Calculated properties

| formula | symmetry | case | functional | Seebeck coefficient at 900 K and a hole concentration of 10¹⁹ cm⁻³ in the constant relaxation time approximation [μV/K] | transport effective mass at a hole density of 10¹⁹ cm⁻³ and 900 K [m_e] | complexity factor at 900 K under 10¹⁹ cm⁻³ hole doping | peak thermoelectric power factor (PF) for holes at 900 K with a constant relaxation time of 10 fs [μW/(cm K²)] | maximum p-type power factor along the best axis at 900 K (τ = 10 fs) [μW/(cm K²)] | peak σS² along the most favourable axis relative to σS² along the least favourable axis at equal p-type doping (900 K) |
|---|---|---|---|---|---|---|---|---|---|
| CsZnAuSe2 | Cmme | temperature: 900, bands: hse06, doping: 19 | Boltzmann transport at a constant relaxation time (r²SCAN's bands fitted to HSE06's, with spin-orbit coupling) | 476 | 0.83 | 2.1 | 33.3 | 81.6 | 8.8 |
| tetragonal Cd4BeTe5 | I-4 | temperature: 900, bands: hse06, doping: 19 | Boltzmann transport at a constant relaxation time (r²SCAN's bands fitted to HSE06's, with spin-orbit coupling) | 421 | 0.61 | 1.7 | 29.4 | 29.8 | 1.0 |